1. Al_6 cluster on the clean GaN(10-10) surface, lowest-energy structure found, unreacted with the surface: GGA-PBEsol (remark: the same calculation in r2SCAN+rVV10 missed its lab check; a larger cell may hold a lower, longer shape; the flat form isn't level) binding energy per atom against isolated adatoms (positive if bound) 0.78 eV, energy to detach one atom as an isolated adatom 0.95 eV, energy per atom relative to the bulk metal 0.07 eV, binding energy per atom against free atoms (positive if bound) 3.74 eV, energy to split into adsorbed clusters of 4 and 2 atoms 1.15 eV, energy to split into adsorbed clusters of 3 and 3 atoms 1.56 eV
2. 2-atom Cu cluster on clean W<sub>2</sub>N(001) in the tetragonal β-Mo<sub>2</sub>N structure type, lowest-energy structure found, unreacted with the surface: RPBE (remark: the same calculation in r2SCAN+rVV10 missed its lab check; the surface is metastable, as it has a lower form) binding energy per atom against isolated adatoms (positive if bound) -0.29 eV, energy to detach one atom as an isolated adatom -0.58 eV, energy per atom relative to the bulk metal 0.43 eV, binding energy per atom against free atoms (positive if bound) 2.61 eV
3. a 3-atom Cu cluster on bare Ge(100), with buckled dimers (p(2×2)), lowest form found, unreacted with the surface: r²SCAN+rVV10 (remark: this method missed its lab check; an atom lies within the surface; may include a change of the surface itself) binding energy per atom against isolated adatoms (positive if bound) 0.29 eV, energy to detach one atom as an isolated adatom 0.09 eV
4. Ta_5 cluster on the clean TiC(100) surface, lowest-energy structure found, unreacted with the surface: RPBE (remark: the same calculation in r2SCAN+rVV10 missed its lab check; rests on an intact structure that is metastable against reacting with the surface) binding energy per atom against isolated adatoms (positive if bound) 0.94 eV, energy to detach one atom as an isolated adatom 0.86 eV, energy per atom relative to the bulk metal 1.52 eV, binding energy per atom against free atoms (positive if bound) 5.96 eV
5. Pt ad-cluster of 5 atoms on Cu(111), lowest-energy structure found, unreacted with the surface: r²SCAN+rVV10 (remark: this method missed its lab check; a larger cell may hold a lower, longer shape) binding energy per atom against isolated adatoms (positive if bound) 0.62 eV, energy to detach one atom as an isolated adatom 1.09 eV, energy per atom relative to the bulk metal 0.76 eV, binding energy per atom against free atoms (positive if bound) 5.35 eV, energy to split into adsorbed clusters of 3 and 2 atoms 1.17 eV
6. Rh_6 on TiN(111) whose next N layer is fully replaced by NH, lowest-energy structure found, unreacted with the surface: GGA-PBEsol (remark: the same calculation in r2SCAN+rVV10 missed its lab check; rests on an intact structure that is metastable against reacting with the surface; an idealized termination) binding energy per atom against isolated adatoms (positive if bound) 0.59 eV, energy per atom relative to the bulk metal 2.44 eV, binding energy per atom against free atoms (positive if bound) 4.24 eV, energy to split into adsorbed clusters of 4 and 2 atoms 2.62 eV
7. 2-atom W cluster on F-covered Si(100)-(2×1), each dimer atom bearing one F, lowest-energy structure found, surface reactions included: HSE06+D3(BJ)//r²SCAN+rVV10 (remark: the same calculation in r2SCAN+rVV10 missed its lab check; an atom lies within the surface; it reacts with the surface, and a lower structure may well be missing) binding energy per atom against isolated adatoms (positive if bound) 0.89 eV, binding energy per atom against free atoms (positive if bound) 5.31 eV
8. adsorbed palladium cluster of 2 atoms on single-layer MoS<sub>2</sub>, lowest-energy structure found, unreacted with the surface: GGA-PBEsol (remark: the same calculation in r2SCAN+rVV10 missed its lab check) binding energy per atom against isolated adatoms (positive if bound) 0.07 eV, energy to detach one atom as an isolated adatom 0.13 eV, energy per atom relative to the bulk metal 1.60 eV, binding energy per atom against free atoms (positive if bound) 2.85 eV
9. adsorbed cobalt cluster of 4 atoms on single-layer WSe<sub>2</sub>, lowest-energy structure found, unreacted with the surface: GGA-PBEsol (remark: the same calculation in r2SCAN+rVV10 missed its lab check; rests on an intact structure that is metastable against reacting with the surface; a cluster changed between flat and heaped in this method; the flat form isn't level) binding energy per atom against isolated adatoms (positive if bound) 0.71 eV, energy to detach one atom as an isolated adatom 1.68 eV, energy per atom relative to the bulk metal 2.40 eV, binding energy per atom against free atoms (positive if bound) 3.42 eV, energy to split into adsorbed clusters of 2 and 2 atoms 0.88 eV
10. Ir_2 cluster on the clean AlN(10-10) surface, lowest-energy structure found, unreacted with the surface: GGA-PBEsol (remark: the same calculation in r2SCAN+rVV10 missed its lab check) binding energy per atom against isolated adatoms (positive if bound) 1.00 eV, energy to detach one atom as an isolated adatom 2.00 eV, energy per atom relative to the bulk metal 2.86 eV, binding energy per atom against free atoms (positive if bound) 5.52 eV
11. a 2-atom Ag cluster on monolayer 1T-HfS2, lowest form found, unreacted with the surface: GGA-PBEsol (remark: the same calculation in r2SCAN+rVV10 missed its lab check) binding energy per atom against isolated adatoms (positive if bound) -0.13 eV, energy to detach one atom as an isolated adatom -0.27 eV, energy per atom relative to the bulk metal 1.53 eV, binding energy per atom against free atoms (positive if bound) 1.56 eV
12. Co_3 cluster on the clean RuO<sub>2</sub>(110) surface, lowest-energy structure found, unreacted with the surface: RPBE (remark: the same calculation in r2SCAN+rVV10 missed its lab check; rests on an intact structure that is metastable against reacting with the surface; the slab's magnetism may be an artefact) binding energy per atom against isolated adatoms (positive if bound) 0.25 eV, energy to detach one atom as an isolated adatom 0.71 eV, energy per atom relative to the bulk metal 1.15 eV, binding energy per atom against free atoms (positive if bound) 3.21 eV
13. Ni_5 cluster on the clean ZrN(100) surface, lowest-energy structure found, unreacted with the surface: RPBE (remark: the same calculation in r2SCAN+rVV10 missed its lab check) binding energy per atom against isolated adatoms (positive if bound) 0.67 eV, energy to detach one atom as an isolated adatom 1.07 eV, energy per atom relative to the bulk metal 0.72 eV, binding energy per atom against free atoms (positive if bound) 3.42 eV, energy to split into adsorbed clusters of 3 and 2 atoms 1.29 eV
14. Sb ad-cluster of 6 atoms on W(110), lowest-energy structure found, unreacted with the surface: r²SCAN+rVV10 (remark: this method missed its lab check) binding energy per atom against isolated adatoms (positive if bound) -0.18 eV, energy to detach one atom as an isolated adatom -0.10 eV, binding energy per atom against free atoms (positive if bound) 4.76 eV, energy to split into adsorbed clusters of 3 and 3 atoms -0.04 eV
15. 5-atom Mo cluster on the bare α-Al<sub>2</sub>O<sub>3</sub>(0001) surface, lowest-energy structure found, unreacted with the surface: GGA-PBEsol (remark: the same calculation in r2SCAN+rVV10 missed its lab check; the program warned about an electronic state) binding energy per atom against isolated adatoms (positive if bound) 3.02 eV, energy to detach one atom as an isolated adatom 3.85 eV, energy per atom relative to the bulk metal 2.51 eV, binding energy per atom against free atoms (positive if bound) 4.61 eV, energy to split into adsorbed clusters of 3 and 2 atoms 3.47 eV
16. Mo_3 cluster on α-cristobalite SiO<sub>2</sub>(101) with 4.9 single silanols per nm², lowest-energy structure found, unreacted with the surface: r²SCAN+rVV10 (remark: this method missed its lab check; rests on an intact structure that is metastable against reacting with the surface; the flat form isn't level) binding energy per atom against isolated adatoms (positive if bound) 1.57 eV, energy per atom relative to the bulk metal 4.04 eV, binding energy per atom against free atoms (positive if bound) 1.95 eV
17. adsorbed copper cluster of 2 atoms on clean monoclinic HfO<sub>2</sub>(-111), lowest-energy structure found, unreacted with the surface: rev-vdW-DF2 (remark: the same calculation in r2SCAN+rVV10 missed its lab check) binding energy per atom against isolated adatoms (positive if bound) 0.89 eV, energy to detach one atom as an isolated adatom 1.79 eV, energy per atom relative to the bulk metal 1.44 eV, binding energy per atom against free atoms (positive if bound) 2.16 eV
18. a 6-atom Ru cluster on β-Si3N4(10-10) with 4.5 NH2 and 4.5 NH per nm², lowest form found, unreacted with the surface: rev-vdW-DF2 (remark: the same calculation in r2SCAN+rVV10 missed its lab check; may include a change of the surface itself; rests on an intact structure that is metastable against reacting with the surface) binding energy per atom against isolated adatoms (positive if bound) 2.43 eV
19. a 5-atom Ir cluster on Ir(111), lowest form found, unreacted with the surface: r²SCAN+rVV10 (remark: this method missed its lab check) binding energy per atom against isolated adatoms (positive if bound) 0.91 eV, energy per atom relative to the bulk metal 1.25 eV, binding energy per atom against free atoms (positive if bound) 6.33 eV, energy to split into adsorbed clusters of 3 and 2 atoms 1.82 eV
20. a 6-atom Rh cluster on bare rutile TiO2(110), lowest form found, unreacted with the surface: GGA-PBEsol (remark: the same calculation in r2SCAN+rVV10 missed its lab check; the program warned about an electronic state; depends on the slab's thickness) binding energy per atom against isolated adatoms (positive if bound) 1.41 eV, energy to detach one atom as an isolated adatom 1.53 eV, energy per atom relative to the bulk metal 2.06 eV, binding energy per atom against free atoms (positive if bound) 4.61 eV, energy to split into adsorbed clusters of 4 and 2 atoms 2.12 eV, energy to split into adsorbed clusters of 3 and 3 atoms 3.21 eV
21. a 3-atom Cu cluster on bare TaC(100), lowest form found, unreacted with the surface: GGA-PBEsol (remark: the same calculation in r2SCAN+rVV10 missed its lab check) binding energy per atom against isolated adatoms (positive if bound) 0.65 eV, energy to detach one atom as an isolated adatom 0.88 eV, energy per atom relative to the bulk metal 0.82 eV, binding energy per atom against free atoms (positive if bound) 3.26 eV
22. 6-atom Co cluster on bare distorted cubic TaN(100), lowest-energy structure found, unreacted with the surface: GGA-PBEsol (remark: the same calculation in r2SCAN+rVV10 missed its lab check; a soft, vacancy-free slab, unlike the real crystal; the flat form isn't level) binding energy per atom against isolated adatoms (positive if bound) 0.75 eV, energy per atom relative to the bulk metal 1.17 eV, binding energy per atom against free atoms (positive if bound) 4.65 eV, energy to split into adsorbed clusters of 4 and 2 atoms 1.21 eV, energy to split into adsorbed clusters of 3 and 3 atoms 1.43 eV
23. adsorbed silver cluster of 5 atoms on single-layer WS<sub>2</sub>, lowest-energy structure found, unreacted with the surface: rev-vdW-DF2 (remark: the same calculation in r2SCAN+rVV10 missed its lab check; the program warned about an electronic state; a cluster changed between flat and heaped in this method; the flat form isn't level) binding energy per atom against isolated adatoms (positive if bound) 0.97 eV, energy to detach one atom as an isolated adatom 1.26 eV, energy per atom relative to the bulk metal 1.22 eV, binding energy per atom against free atoms (positive if bound) 1.55 eV, energy to split into adsorbed clusters of 3 and 2 atoms 1.40 eV
24. a 5-atom Rh cluster on monolayer MoSe2, lowest form found, unreacted with the surface: rev-vdW-DF2 (remark: the same calculation in r2SCAN+rVV10 missed its lab check) binding energy per atom against isolated adatoms (positive if bound) 0.89 eV, energy to detach one atom as an isolated adatom 1.50 eV, energy per atom relative to the bulk metal 2.22 eV, binding energy per atom against free atoms (positive if bound) 3.89 eV